First-principles data

crystal	symmetry	case	theory	remark	result
ordered GeS0.5Se0.5	P2_1/m	nanosheet, layer number N = 1	DFT-LDA	-	E_f -0.2 eV/atom
PtCu3	Pmmm	(110) slab, t_film = 4.3 Å	GGA-PBEsol	doubtful	average DOS within approximately ±0.2 eV of the Fermi level 0.534 states/eV per atom
Ba2TiTaO6	P4/mmm	neutral vacancy on the Ba sublattice (V_{Ba}), supercell of 30 atoms	GGA-PBEsol	-	mean outward relaxation of the nearest neighbours around the defect 0.038 Å; maximum change in position of a host atom 0.170 Å
KBBF (KBe2BO3F2)	R32	B-site Ge (Ge_{B}), 1 in every 4 substituted	RPBE	-	net magnetic moment of the simulation cell (spin only) 1 Bohr magnetons; maximum local spin moment 0.205 Bohr magnetons
RbMgBO3	P6_3/mmc	B-site Si (Si_{B}), 1 in every 6 substituted	PBEsol+D3	-	calculated energy separation between the highest filled and lowest empty states 1.208 eV
Ta2W4C5N	Cm	-	GGA-PBEsol	-	average volume per atom 11 A^3/atom
Ti2NbVO8	P1	-	DFT-LDA	doubtful: the moment doesn't fit the electron count, so bands are partly filled on this k-mesh	maximum local spin moment 1.014 Bohr magnetons
Ta2CoNiSi2	R3m	-	GGA-PBEsol	-	average DOS within approximately ±0.4 eV of the Fermi level 0.479 states/eV per atom
SnHfGe2O8	P2	-	r²SCAN	-	mass per unit volume 7.454 g/cm^3; mean distance to the closest neighbouring atom 1.916 Å; cell length a 4.561 Å; b-axis length 5.535 Å; c lattice constant 5.035 Å; interaxial angle β in the conventional cell 90.54 degrees
ordered Ge0.5Si2.5N4	Pm	neutral Ge antisite on the Si site (Ge_{Si}) (site 5 of 5), 28 atoms per supercell, pure elements as reference	WC	doubtful: it includes the strain energy of another functional's geometry	formation enthalpy 2.8 eV
YMnAl	-	(100) surface slab, thickness ≈ 10 Å, indices referred to the ordered cell	GGA-PBEsol	-	average DOS within approximately ±0.2 eV of the Fermi level 0.992 states/eV per atom; spin polarisation in the vicinity of the Fermi level -18.06 %; maximum local spin moment 2.670 Bohr magnetons
Sn2CuO3	P4/nmm	-	rev-vdW-DF2	-	average DOS within approximately ±0.4 eV of the Fermi level 0.219 states/eV per atom